First-principles data

Crystal	System	Method	Binding energy (positive if they attract) (N_O(+4) + Sr_Hf(-2) → N_O–Sr_Hf(+2)) [eV]	Binding energy (positive if they attract) (N_O(+1) + Sr_Hf(-2) → N_O–Sr_Hf(-1)) [eV]	Binding energy (positive if they attract) (N_O(-1) + Sr_Hf(-2) → N_O–Sr_Hf(-3)) [eV]
baddeleyite-type HfO2	N–Sr complex (N_O–Sr_Hf)	HSE06	2.89	1.18	-0.82